{"compound": "RhCs3Cl6", "space_group": "R-3", "method": "GAM", "calculated electronic band gap [eV]": 1.7}
{"compound": "tetragonal PbO", "system": "under uniaxial strain of -2% in the [110] direction", "method": "DFT (LDA)", "strain energy per atom [meV/atom]": 3.418, "tension-positive uniaxial stress [GPa]": -2.912}
{"compound": "AlGa6BN4As4", "space_group": "P1", "method": "DFT (LDA)", "remark": "doubtful: it includes the strain energy of another functional's geometry", "formation enthalpy [eV atom⁻¹]": -0.4}
{"compound": "NaCl-type InSe", "method": "DFT (LDA)", "formation enthalpy [eV atom⁻¹]": -0.5, "observed": "InSe (phase not stated): formation enthalpy -118 kJ/mol (298.15 K)"}